Calculated properties

We ran DFT-r2SCAN on ScGa3O6 (space group Cm) and found that its heat of formation is -2.50 eV per atom.
We ran DFT-r2SCAN on the (11-1) surface of TlMgB5O10 (space group P21/c) and found that its E<sub>vac</sub> − E<sub>VBM</sub> is 6.08 eV.
We ran DFT-r2SCAN on a (0 0 1)-oriented surface of triclinic N33 Sc7 Ta1 Ti22 W3 (space group P1) and found that its surface energy per unit area is 2.05 J/m2.
We ran r²SCAN+rVV10 on rhombohedral F6 Si1 Sn1 (space group R-3m) and found that its bulk modulus is 79 GPa.